Computed values

Task: estimate the HSE06 result for Zn2Hg2SSe2Te (space group Amm2).
Answer: mean atomic volume 26.7 Å3/atom

Q: What does r²SCAN give for Nb₅Li₂K₃O₁₅ (space group No. 127) (+3% (110) biaxial strain, out-of-plane dimension fixed)?
A: The me* is 0.55 m₀.

Task: estimate the MACE-MPA-0 (machine-learned potential) result for CaBaSbH (space group No. 186).
Answer: bulk modulus K 28 GPa

Q: What does MS2 give for InPd₃ (space group No. 225)?
A: The mean atomic volume is 15.8 Å3/atom.